Pd3Co4 (space group I4/mmm, No. 139) was studied in r²SCAN, where its states at the Fermi level equals 0.77 per eV per atom.
Within r²SCAN, CaNi2Ga2 (space group P4/nmm) is found to have a states at the Fermi level of 0.60 per eV per atom.
Ta4Ga2N (space group Pbam) was studied in r²SCAN, where its field gradient Vzz (Ga) equals -8.72 ×10²¹ V/m², its field gradient's asymmetry (Ga) equals 0.64, its quadrupole coupling size (Ga) equals 36.0 MHz, its highest NQR line (Ga) equals 19.2 MHz, its field gradient Vzz (N) equals 0.44 ×10²¹ V/m² and its field gradient's asymmetry (N) equals 0.98.
BiSb (space group R-3m, No. 166) was studied in r2SCAN+rVV10, where its volume equals 33.2 Å³/atom.
CoAl3 (space group P42/mnm) was studied in r²SCAN, where its field gradient Vzz (Co) equals 2.70 ×10²¹ V/m², its field gradient's asymmetry (Co) equals 0.22, its quadrupole coupling size (Co) equals 27.5 MHz and its highest NQR line (Co) equals 5.86 MHz.
Within r2SCAN+U, IrFeY2O7 (space group Imma, No. 74) is found to have an electrons per atom (filled shells, O 2p) of 5.0 and a band centre from the Fermi level (filled shells, O 2p) of -3.69 eV.
Within r2SCAN+rVV10, C17H13NO (space group P-1, No. 2) is found to have an electrons per atom (filled shells, N 2p) of 3.6 and a band centre from the valence band top (filled shells, N 2p) of -3.40 eV.
ordered Sr0.75Ca0.25S (space group Cmmm, No. 65) was studied in GW (G₀W₀@r2SCAN), where its calculated band gap equals 4.38 eV.
CuInZrS3 (space group Cmcm) was studied in r²SCAN, where its bulk over shear modulus equals 1.79, its longitudinal sound speed equals 3.93 km/s, its transverse sound speed equals 2.23 km/s, its mean sound speed equals 2.48 km/s, its Debye temperature equals 267 K and its minimum lattice thermal conductivity equals 0.61 W/(m K).
SnHgCu2Se4 (space group Pmn21, No. 31) was studied in HSE06, where its calculated band gap equals 0.34 eV. Measurements on SnHgCu2Se4 (stannite, I-42m) find a band gap of 0.17 eV (300 K, direct).
Within r²SCAN, Na2Tl3RuO6 (space group C2/m) is found to have a mean spins with what they induce (Ru) of 1.29 μB.
Within r²SCAN, LiSr3TaO6 (space group R-3c) is found to have a field gradient Vzz (O) of -0.85 ×10²¹ V/m², a field gradient's asymmetry (O) of 0.37, a quadrupole coupling size (O) of 0.528 MHz and a highest NQR line (O) of 0.154 MHz.